DFT results

DFT (r2SCAN) predicts that NbWMo$_4$ (space group C2/m) has a CIE L* of 80, an a* (CIELAB colour) of 2, a CIE b* of -2 and a chroma C* of 3.
r2SCAN+rVV10 gives Ba4RhCu2Zn (space group P-6m2) a CIE L* of 75, an a* (CIELAB colour) of 6, a CIE b* of 2 and a chroma C* of 7.
DFT (r2SCAN) predicts that Al$_3$TiN$_4$ (space group Pm-3m) has a CIE L* of 24, an a* (CIELAB colour) of 6, a CIE b* of -27 and a chroma C* of 28.
DFT (r2SCAN) gives Pd7Sb3 (space group C2/m) a CIE L* of 78, an a* (CIELAB colour) of 1, a CIE b* of 6 and a chroma C* of 6.
DFT (r2SCAN) gives SrAu (space group Pnma) a CIE L* of 76, an a* (CIELAB colour) of 11, a CIE b* of 16 and a chroma C* of 20.
DFT (r2SCAN) gives PdPt$_4$Au (space group P4/mmm) a CIE L* of 88, an a* (CIELAB colour) of 0.00, a CIE b* of 5 and a chroma C* of 5.
DFT (r2SCAN) predicts that Pd$_4$CuIn$_3$ (space group P4/mmm) has a CIE L* of 80, an a* (CIELAB colour) of 6, a CIE b* of 13 and a chroma C* of 15.
DFT (r2SCAN) predicts that SrIn$_4$Sn$_4$ (space group P4$_2$/nmc) has a CIE L* of 90, an a* (CIELAB colour) of -1, a CIE b* of 2 and a chroma C* of 2.
DFT (r2SCAN) predicts that HfCoCu (space group Cmcm) has a CIE L* of 81, an a* (CIELAB colour) of -2, a CIE b* of -2 and a chroma C* of 3.
DFT (r2SCAN) gives Y$_3$Cu$_2$Ga (space group P4/mmm) a CIE L* of 76, an a* (CIELAB colour) of 0.00, a CIE b* of 7 and a chroma C* of 7.
DFT (r2SCAN) predicts that Sr$_6$Ag$_2$Ga (space group Fmmm) has a CIE L* of 86, an a* (CIELAB colour) of -6, a CIE b* of 24 and a chroma C* of 24.
DFT (r2SCAN) predicts that ZrRh2IrB (space group P4/mmm) has a CIE L* of 74, an a* (CIELAB colour) of 0.00, a CIE b* of -11 and a chroma C* of 11.
r2SCAN+rVV10 predicts that platinum ditelluride (space group R-3m) has a CIE L* of 77, an a* (CIELAB colour) of -2, a CIE b* of 1 and a chroma C* of 2.
DFT (r2SCAN) gives MnHfN$_2$ (space group I4$_1$/amd) a CIE L* of 50, an a* (CIELAB colour) of 7, a CIE b* of -8 and a chroma C* of 11.
DFT (r2SCAN) gives ZrNb$_3$V$_8$ (space group P3m1) a CIE L* of 84, an a* (CIELAB colour) of -2, a CIE b* of 3 and a chroma C* of 3.
DFT (r2SCAN) gives RhTi$_2$Se$_4$ (space group C2/m) a CIE L* of 69, an a* (CIELAB colour) of 6, a CIE b* of 1 and a chroma C* of 6.
DFT (r2SCAN) predicts that CeNi2Si2 (space group I4/mmm) has a CIE L* of 72, an a* (CIELAB colour) of 7, a CIE b* of 11 and a chroma C* of 13.
DFT (r2SCAN) predicts that CaNiGeSi2 (space group I4mm) has a CIE L* of 78, an a* (CIELAB colour) of -1, a CIE b* of -4 and a chroma C* of 4.
DFT (r2SCAN) predicts that LaTa$_2$Ru$_2$ (space group I4/mmm) has a CIE L* of 77, an a* (CIELAB colour) of 0.00, a CIE b* of 1 and a chroma C* of 1.
DFT (r2SCAN) predicts that TiNb$_3$Mo (space group Cm) has a CIE L* of 81, an a* (CIELAB colour) of 1, a CIE b* of 2 and a chroma C* of 2.
DFT (r2SCAN) gives ScFeCo$_4$ (space group F-43m) a CIE L* of 81, an a* (CIELAB colour) of 3, a CIE b* of -1 and a chroma C* of 3.
DFT (r2SCAN) gives Rh$_2$Al$_5$ (space group P6$_3$/mmc) a CIE L* of 76, an a* (CIELAB colour) of 3, a CIE b* of -1 and a chroma C* of 3.
DFT (r2SCAN) gives V$_5$Ge$_2$As (space group I4/mcm) a CIE L* of 78, an a* (CIELAB colour) of -1, a CIE b* of 3 and a chroma C* of 3.
DFT (r2SCAN) predicts that Ho$_5$Ni$_2$Sb (space group I4/mcm) has a CIE L* of 77, an a* (CIELAB colour) of 0.00, a CIE b* of 7 and a chroma C* of 7.
DFT (r2SCAN) gives BaSrPt8B2 (space group P6/mmm) a CIE L* of 79, an a* (CIELAB colour) of -3, a CIE b* of 7 and a chroma C* of 8.
r2SCAN+rVV10 gives AgCuSn$_2$Te$_4$ (space group Fmm2) a CIE L* of 65, an a* (CIELAB colour) of 4, a CIE b* of -4 and a chroma C* of 5.
DFT (r2SCAN) gives TaNbVRu (space group F-43m) a CIE L* of 84, an a* (CIELAB colour) of -1, a CIE b* of 4 and a chroma C* of 4.
DFT (r2SCAN) gives Mg$_2$AgSn (space group P2$_1$/m) a CIE L* of 83, an a* (CIELAB colour) of 3, a CIE b* of -3 and a chroma C* of 4.
DFT (r2SCAN) predicts that CuAu$_6$In (space group P4/mmm) has a CIE L* of 79, an a* (CIELAB colour) of 13, a CIE b* of 4 and a chroma C* of 14.
DFT (r2SCAN) gives NiPdGaAl (space group P4mm) a CIE L* of 68, an a* (CIELAB colour) of 4, a CIE b* of -3 and a chroma C* of 5.
DFT (r2SCAN) predicts that LaRuGa$_2$ (space group P2$_1$/m) has a CIE L* of 78, an a* (CIELAB colour) of -1, a CIE b* of 3 and a chroma C* of 4.
DFT (r2SCAN) gives SrCaLa$_2$Co (space group P4/mmm) a CIE L* of 80, an a* (CIELAB colour) of -2, a CIE b* of 4 and a chroma C* of 5.